DFT results

## ordered In0.25Ga0.5Al0.25Sb in Pmm2, neutral native Al interstitial, 32-atom supercell at -2.25% (100) epitaxial strain ({100} in tetragonal indexing), pure-element chemical potentials
PET-OMat-S (machine-learned potential) results
defect formation enthalpy ΔH_f: 1.84 eV